{"formula": "MgLa₂MnO₆", "sg": "#148", "case": "(112̄0)-oriented surface, 11.0 Å film", "xc": "PBEsol", "magnetic moment [μB per atom]": 0.30}
{"formula": "Co8Pt3", "sg": "C2/m", "xc": "PET-OMat-S (machine-learned potential)", "formation energy [eV per atom]": -0.06}
{"formula": "L10 VIr", "sg": "P4/mmm", "case": "Pd substituting for V, 1 in 16", "xc": "rVV10", "density of states within about 0.4 eV of the Fermi level [states/eV per atom]": 1.035, "spin polarisation near the Fermi level [%]": -1.30, "net spin moment of the cell [μB]": 1.581, "largest spin moment on one atom [μB]": 0.568}
{"formula": "ZrCu₂Si₂", "sg": "#139", "case": "(1 0 0)-oriented surface, 11.2 Å film", "xc": "LDA", "work function [eV]": 4.83}